First-principles data

K2GaAlSn4 in No. 4 by HSE06 → theoretical smallest valence-to-conduction band separation at the same k-point 1.19 eV
MgAu2SiTe4 in I-42m by HSE06 → theoretical smallest valence-to-conduction band separation at the same k-point 0.71 eV
NaCuS in No. 160 by HSE06+D3 → theoretical smallest valence-to-conduction band separation at the same k-point 1.44 eV, mass density 3.57 g cm⁻³, signed distance to the hull of all other phases (positive above) 156 meV/atom
Pb4Sn2SbAsO13 in C2 by HSE06 → theoretical smallest valence-to-conduction band separation at the same k-point 2.31 eV